Simulation summary

[LAK on r2SCAN geometries] non-crystalline In–Ga–Zn oxide with [In]:[Ga]:[Zn] = 3:2:1, Ga atom (bonded to 4 O at 1.82 to 1.86 Å), quenched structure 4, no defects (remark: such values missed their lab check; a learned potential made the glass): C_Q(⁷¹Ga) = -16.2 MHz
[ωB97X-D3(BJ)] transition structure for formation of PtClF5 and BCl2F via gas-phase ligand exchange of PtF6 with BCl3, triplet-state reaction, step 1 out of 2: Pt-F internuclear distance for the bond broken in going from reactants to products = 2.12 Å, platinum-fluorine bond order from Mayer analysis for the bond that the reaction breaks = 0.24, B-Cl internuclear distance for the bond broken in going from reactants to products = 2.32 Å, boron-chlorine bond order from Mayer analysis for the bond that the reaction breaks = 0.43, d(Pt–Cl) for the bond formed by the reaction = 3.54 Å, Mayer bond order for the platinum–chlorine bond established in the course of the reaction = 0.03
[LAK on r2SCAN geometries] amorphous In-Ga-Zn oxide (In:Ga:Zn = 1:2:1), O atom (bonded to 1 Ga and 2 Zn; 2.92 Å from the defect) at an O vacancy with one H 3.5 Å away (charge -1; as H on metal; the missing O was bonded to 1 In and 2 Ga; the metals nearest to the vacant site are In at 1.5 Å, Ga at 1.7 Å, In at 2.6 Å, Ga at 2.9 Å and Ga at 3.2 Å) (remark: such values missed their lab check; a learned potential made the glass; metals trap two of the electrons, and in HSE06 such forms are almost never as stable as charge +1; the sign means little, as η is near 1): ¹⁷O quadrupole coupling constant (C_Q) = 3.98 MHz
[r2SCAN-D4/SMD//B3LYP-D4] cleavage of the Ga–O bond by H2O2 (O–O bond retained) in water for the GaF2(H2O)-OGa(OH)2(H2O) cluster model of Ga2O3, 3 additional explicit water molecules, 1 M etchant, pathway in which the metal first binds the incoming group (remark: this method missed its lab check; the metal has fewer neighbors than in many solids, so may react far more easily than its film; the metal may hold too few waters; ωB97M-V's barriers on metals are below measured ones; forms with a further bridge, which can be much lower, were left out): per-bond log10 TST rate (rate in s⁻¹) for 1 M etchant at T = 25 °C = 6.1
[HSE06] interstitial O near the interface of orthorhombic HfO2(100) on amorphous SiO2, 5.6 Å into the orthorhombic HfO2 from interface 2, bonded to 3 Hf + 1 O at charge 0, bonded to 3 Hf at charge -2 (remark: one site in one model; a metastable level; this method missed its lab check): defect level (-1/-2) above E_V of a-SiO2 = 2.22 eV, energy from the -1/-2 transition level up to the amorphous SiO2 CBM = 5.25 eV
[HSE06 on r2SCAN+rVV10 geometries] tetragonal (P42/nmc) HfO2 with Y on 6.25% of the cation sites and compensating vacancies on 1.56% of the O sites, clamped to the polar phase's (001) plane at 0% biaxial strain, in its own lowest orientation, one quasi-random Hf30Y2O63 cell (remark: not checked against measurements; the tetragonal cell is distorted, and is tetragonal only on average): theoretical E_gap (counting any defect levels) = 6.08 eV
[r²SCAN] amorphous indium-zinc oxide (2:1 In:Zn), O atom (bonded to 4 In; 2.96 Å from the defect) at an O vacancy holding one H (charge +1; as H on metal; the missing O was bonded to 2 In and 2 Zn; nearest metals Zn at 2.2 Å, Zn at 2.3 Å, In at 2.3 Å, In at 2.6 Å and In at 3.0 Å) (remark: such values missed their lab check; a learned potential made the glass; the sign means little, as η is near 1): ¹⁷O quadrupole coupling constant (C_Q) = -1.73 MHz, asymmetry parameter of the nuclear quadrupole interaction = 0.97
[HSE06] 4H-SiC, Ag_Si center, 4H polytype, charge -1, spin 1, on the hexagonal site of Si, about C3v symmetry, nucleus: C with 3 Si at 1.83 to 1.84 Å and 1 Ag at 2.14 Å, with the most spin, mean of 3 alike: ¹³C hyperfine tensor eigenvalue with the smallest absolute value = 4.49 MHz, principal ¹³C hyperfine coupling constant of intermediate magnitude = 7.10 MHz, largest-magnitude principal value of the ¹³C hyperfine tensor = 57.6 MHz, core-polarization contribution to the ¹³C isotropic hyperfine coupling constant = -21.3 MHz